Computed values

aqueous cleavage of the Ti-N bond of Ti(OH)3-NHTi(OH)3 (a cluster model of the oxidised surface of a nitride of Ti) by water (helped by NH3), 3 further explicit waters, etchant at 1 mol/L, hydrolysis / ωB97M-V/SMD//B3LYP-D4 (remark: this method missed its lab check; the metal has fewer neighbors than in many solids, so may react far more easily than its film; the metal may hold too few waters; ωB97M-V's barriers on metals are below measured ones; forms with a further bridge, which can be much lower, were left out) / gas-phase ΔE$_{el}$ part of the activation Gibbs energy at 25 °C: 70.7 kJ mol⁻¹ / implicit-solvent correction to the activation free energy at 25 °C: -30.9 kJ mol⁻¹ / ZPE contribution to ΔG‡ at 25 °C: -11.8 kJ mol⁻¹ / ΔH‡_thermal (25 °C, excl. ZPE): 1.3 kJ mol⁻¹ / entropic component of the activation free energy (−TΔS, 25 °C): -0.9 kJ mol⁻¹
gas-phase TS connecting the reactants SiCl(CH$_{3}$)$_{3}$ and SiH(OSiH$_{3}$)$_{3}$ with the products SiH(CH$_{3}$)$_{3}$ and SiCl(OSiH$_{3}$)$_{3}$, singlet path; second reactant: a molecular model of a hydride; surface modeled: silica / ωB97X-D3(BJ) / magnitude of the imaginary wavenumber: 139 cm⁻¹ / length of the additional Si–Si bond between the two reactants: 3.00 angstrom / Mayer bond index of the additional Si–Si bond between the reactant fragments: 0.17 / Hirshfeld group charge Q of the atoms originating from the first reactant: 0.05 e